First-principles data

* 3C-carborundum (No. 216), copper dopant on a silicon site, -1 charge state with 2 unpaired e⁻, excluding scattering by free carriers: r2SCAN + T-matrix and Boltzmann transport (remark: this method missed its lab check on dopants that give free carriers; the defect's scattering is probably a little low; leaves out scattering by the defect's spin or reorientation; may not be converged in the phonon mesh; rough, as it's largely extrapolated to long waves; rough, as its electronic state depends on the k-points; sensitive to a small gap between the defect's levels) κL at room temperature with 1 × 10²¹ defects/cm³ 38.5 W/m·K
* amorphous SiO2 capped with amorphous HfO2, Hf atom (bonded to 5 O at 1.95 to 2.16 Å and 1 H at 2.04 Å; bonded to the added H; 0.6 Å into the amorphous HfO2 from the interface) at an O vacancy with added H (charge -1; 1.5 Å into the amorphous HfO2 from the interface) in a stack: PBEsol ΔSCF on HSE06 geometries (remark: atoms' shifts narrowly missed their lab check; one small model of the interface; the frozen core made Hf's shifts 21% too large in test molecules) Hf 4f core-level shift (CLS) referenced to the same atom in the defect-free cell -0.19 eV, initial-state component of the Hf 4f CLS vs. the same atom in the defect-free cell -0.09 eV, screening part of the defect-induced Hf 4f core-level shift (same atom, with vs. without the defect) -0.10 eV